According to HSE06 ΔSCF on r2SCAN+rVV10 geometries, a surface Hf atom (bonded to 6 O, and to O of the adsorbate; 3.1 Å below the adsorbate-free surface's top heavy atom) beside reacted BuPO3H2 (split into C4H10O3P (on Hf) and H (on O)) on amorphous HfO2 with 6.7 OH per nm² (coverage 0.42 per nm²) (remark: its lab check passed, but had no case like this; one small patch, and a learned potential made the glass; other products may be lower; less sure for a transition metal in a compound) has a ΔE_B(Hf 4f7/2) relative to the substrate line of 0.54 eV.